compound  space group  theory  misfit strain for the best simple symmetry-preserving match to Co(0001) [%]
Mn₇NiSn  P3m1  DFT (r2SCAN)  2.2